Computed values

[PBEsol on HSE06 bands] wurtzite GaN (P63mc), electrons: high-energy cut-off of the phonon spectrum = 92 meV
[r2SCAN meta-GGA] RhPtZn2 (Fm-3m): high-energy cut-off of the phonon spectrum = 30 meV
[PBEsol with spin–orbit coupling] Ni₂PdSb₆ (P3̄1m): high-energy cut-off of the phonon spectrum = 31 meV
[PBEsol with spin–orbit coupling] Y₃SiTe₂ (Immm): high-energy cut-off of the phonon spectrum = 39 meV
[PBEsol with spin–orbit coupling] Pd₄Au₃In (I4/mmm): high-energy cut-off of the phonon spectrum = 24 meV
[PBEsol with spin–orbit coupling] Ca₆Sn₂ON (Fm3̄m): high-energy cut-off of the phonon spectrum = 49 meV
[PBEsol with spin–orbit coupling] SrPtAs (P63/mmc): high-energy cut-off of the phonon spectrum = 29 meV
[r2SCAN meta-GGA] CaNiIn₄ (Cmcm): high-energy cut-off of the phonon spectrum = 26 meV
[PBEsol with spin–orbit coupling] ZrI₃ (P6₃/mcm): high-energy cut-off of the phonon spectrum = 26 meV
[r2SCAN meta-GGA] Hf₂Au (I4/mmm): high-energy cut-off of the phonon spectrum = 21 meV